First-principles data

compound & symmetry & functional & result \\
\hline
V$_{2}$WCr$_{3}$ & Cmmm & r2SCAN & unscreened Drude ħω_p 5.95 eV; minimum Drude plasma frequency over polarization directions 5.66 eV; lowest volume plasmon energy E$_{p}$ 10.86 eV; α$_{s}$ (opaque sample) 41 %; visible light transmission (VLT) through a 10 nm film 12 %; hyperbolic window width 0.00 eV \\
YHfN$_{2}$ & R$\bar{3}$m & r2SCAN & unscreened Drude ħω_p 6.40 eV; minimum Drude plasma frequency over polarization directions 6.22 eV; lowest volume plasmon energy E$_{p}$ 2.52 eV; width of the transparency window above the plasmon 0.54 eV; plasmonic FOM (−Re ε/Im ε) at 633 nm 5.0; α$_{s}$ (opaque sample) 27 % \\
Nb$_{5}$GaSb$_{2}$ & I4/mcm & r2SCAN & unscreened Drude ħω_p 3.20 eV; minimum Drude plasma frequency over polarization directions 2.97 eV; lowest volume plasmon energy E$_{p}$ 19.76 eV; plasmonic FOM (−Re ε/Im ε) at 633 nm 0.00; α$_{s}$ (opaque sample) 42 %; visible light transmission (VLT) through a 10 nm film 21 % \\
Zr$_{5}$Ni & P4/mmm & r2SCAN & unscreened Drude ħω_p 3.86 eV; minimum Drude plasma frequency over polarization directions 2.83 eV; lowest volume plasmon energy E$_{p}$ 16.81 eV; plasmonic FOM (−Re ε/Im ε) at 633 nm 0.30; α$_{s}$ (opaque sample) 35 %; visible light transmission (VLT) through a 10 nm film 23 % \\
HfPdAuGa & F-43m & r2SCAN & unscreened Drude ħω_p 5.40 eV; lowest volume plasmon energy E$_{p}$ 13.37 eV; plasmonic FOM (−Re ε/Im ε) at 633 nm 0.48; α$_{s}$ (opaque sample) 42 %; visible light transmission (VLT) through a 10 nm film 33 %; average interband contribution to Im(ε) in the 800–2500 nm range 24 \\
NiZn$_{7}$ & Fm$\bar{3}$m & r2SCAN & unscreened Drude ħω_p 7.90 eV; lowest volume plasmon energy E$_{p}$ 12.78 eV; plasmonic FOM (−Re ε/Im ε) at 633 nm 0.77; α$_{s}$ (opaque sample) 27 %; visible light transmission (VLT) through a 10 nm film 20 %; average interband contribution to Im(ε) in the 800–2500 nm range 29 \\
CaHg$_{4}$F$_{12}$ & I4/mmm & r2SCAN & unscreened Drude ħω_p 2.38 eV; minimum Drude plasma frequency over polarization directions 1.81 eV; lowest volume plasmon energy E$_{p}$ 1.87 eV; width of the transparency window above the plasmon 0.40 eV; α$_{s}$ (opaque sample) 68 %; visible light transmission (VLT) through a 10 nm film 90 % \\
Ni3Ge2 & Pmma & r2SCAN & unscreened Drude ħω_p 4.18 eV; minimum Drude plasma frequency over polarization directions 3.02 eV; lowest volume plasmon energy E$_{p}$ 18.42 eV; plasmonic FOM (−Re ε/Im ε) at 633 nm 0.33; α$_{s}$ (opaque sample) 41 %; visible light transmission (VLT) through a 10 nm film 33 % \\
Sc$_{3}$Ni$_{2}$Sn$_{4}$ & C2/m & r2SCAN & unscreened Drude ħω_p 2.92 eV; minimum Drude plasma frequency over polarization directions 1.94 eV; lowest volume plasmon energy E$_{p}$ 14.46 eV; α$_{s}$ (opaque sample) 48 %; visible light transmission (VLT) through a 10 nm film 23 %; hyperbolic window width 0.00 eV \\
CuAu12Al6 & R-3 & r2SCAN & unscreened Drude ħω_p 4.71 eV; minimum Drude plasma frequency over polarization directions 4.64 eV; plasmonic FOM (−Re ε/Im ε) at 633 nm 0.77; α$_{s}$ (opaque sample) 25 %; visible light transmission (VLT) through a 10 nm film 21 %; hyperbolic window width 0.00 eV \\
Y$_{2}$NiRhAl & Imm2 & r2SCAN & unscreened Drude ħω_p 4.12 eV; minimum Drude plasma frequency over polarization directions 2.75 eV; lowest volume plasmon energy E$_{p}$ 13.11 eV; plasmonic FOM (−Re ε/Im ε) at 633 nm 0.21; α$_{s}$ (opaque sample) 41 %; visible light transmission (VLT) through a 10 nm film 29 % \\
Ba$_{2}$GeSi & P2$_{1}$/m & r2SCAN & unscreened Drude ħω_p 1.71 eV; minimum Drude plasma frequency over polarization directions 1.01 eV; lowest volume plasmon energy E$_{p}$ 10.40 eV; α$_{s}$ (opaque sample) 60 %; visible light transmission (VLT) through a 10 nm film 35 %; hyperbolic window width 0.00 eV \\
YSc2Ir9 & R-3m & r2SCAN & unscreened Drude ħω_p 3.18 eV; minimum Drude plasma frequency over polarization directions 3.03 eV; lowest volume plasmon energy E$_{p}$ 14.80 eV; plasmonic FOM (−Re ε/Im ε) at 633 nm 0.19; α$_{s}$ (opaque sample) 33 %; visible light transmission (VLT) through a 10 nm film 14 % \\
NiPdZn$_{2}$ & Fm$\bar{3}$m & r2SCAN & unscreened Drude ħω_p 6.61 eV; lowest volume plasmon energy E$_{p}$ 13.45 eV; plasmonic FOM (−Re ε/Im ε) at 633 nm 0.17; α$_{s}$ (opaque sample) 34 %; visible light transmission (VLT) through a 10 nm film 28 %; average interband contribution to Im(ε) in the 800–2500 nm range 20 \\
MoNi$_{12}$Ge$_{3}$ & P4/mmm & r2SCAN & unscreened Drude ħω_p 2.37 eV; minimum Drude plasma frequency over polarization directions 1.46 eV; lowest volume plasmon energy E$_{p}$ 17.98 eV; plasmonic FOM (−Re ε/Im ε) at 633 nm 0.38; α$_{s}$ (opaque sample) 35 %; visible light transmission (VLT) through a 10 nm film 17 % \\
AuNb$_{2}$Se$_{4}$ & P3m1 & r2SCAN+rVV10 & unscreened Drude ħω_p 2.44 eV; minimum Drude plasma frequency over polarization directions 1.69 eV; lowest volume plasmon energy E$_{p}$ 0.72 eV; width of the transparency window above the plasmon 0.29 eV; α$_{s}$ (opaque sample) 64 %; visible light transmission (VLT) through a 10 nm film 37 % \\
Zr$_{4}$SnC$_{2}$S & P$\bar{6}$m2 & r2SCAN & unscreened Drude ħω_p 3.55 eV; minimum Drude plasma frequency over polarization directions 2.12 eV; lowest volume plasmon energy E$_{p}$ 19.06 eV; plasmonic FOM (−Re ε/Im ε) at 633 nm 0.06; α$_{s}$ (opaque sample) 46 %; visible light transmission (VLT) through a 10 nm film 32 % \\
Hf$_{4}$Ni$_{2}$AsP & Pm & r2SCAN & unscreened Drude ħω_p 3.04 eV; minimum Drude plasma frequency over polarization directions 1.88 eV; lowest volume plasmon energy E$_{p}$ 18.94 eV; α$_{s}$ (opaque sample) 49 %; visible light transmission (VLT) through a 10 nm film 34 %; hyperbolic window width 0.00 eV \\
Y$_{6}$GeSb$_{3}$Se$_{2}$ & C2/m & r2SCAN+rVV10 & unscreened Drude ħω_p 3.08 eV; minimum Drude plasma frequency over polarization directions 3.03 eV; lowest volume plasmon energy E$_{p}$ 0.82 eV; width of the transparency window above the plasmon 0.17 eV; α$_{s}$ (opaque sample) 62 %; visible light transmission (VLT) through a 10 nm film 40 % \\
Mn2AlSi & Pmmm & r2SCAN & unscreened Drude ħω_p 3.72 eV; minimum Drude plasma frequency over polarization directions 2.45 eV; lowest volume plasmon energy E$_{p}$ 18.65 eV; α$_{s}$ (opaque sample) 45 %; visible light transmission (VLT) through a 10 nm film 22 %; hyperbolic window width 0.04 eV \\
Ti6NbMo2 & P-3m1 & r2SCAN & unscreened Drude ħω_p 3.72 eV; minimum Drude plasma frequency over polarization directions 3.40 eV; lowest volume plasmon energy E$_{p}$ 9.35 eV; plasmonic FOM (−Re ε/Im ε) at 633 nm 0.25; α$_{s}$ (opaque sample) 36 %; visible light transmission (VLT) through a 10 nm film 21 % \\
La$_{2}$Mg$_{3}$Sn$_{4}$ & Cmce & r2SCAN & unscreened Drude ħω_p 3.43 eV; minimum Drude plasma frequency over polarization directions 2.30 eV; lowest volume plasmon energy E$_{p}$ 12.68 eV; plasmonic FOM (−Re ε/Im ε) at 633 nm 0.07; α$_{s}$ (opaque sample) 41 %; visible light transmission (VLT) through a 10 nm film 22 % \\
La$_{6}$PtS$_{5}$ & C2/m & r2SCAN+rVV10 & unscreened Drude ħω_p 1.89 eV; minimum Drude plasma frequency over polarization directions 1.76 eV; lowest volume plasmon energy E$_{p}$ 11.86 eV; plasmonic FOM (−Re ε/Im ε) at 633 nm 0.85; α$_{s}$ (opaque sample) 49 %; visible light transmission (VLT) through a 10 nm film 76 % \\
Mg$_{8}$CuAg$_{2}$ & C2/m & r2SCAN & unscreened Drude ħω_p 6.37 eV; minimum Drude plasma frequency over polarization directions 5.52 eV; lowest volume plasmon energy E$_{p}$ 10.31 eV; plasmonic FOM (−Re ε/Im ε) at 633 nm 1.4; α$_{s}$ (opaque sample) 19 %; visible light transmission (VLT) through a 10 nm film 21 % \\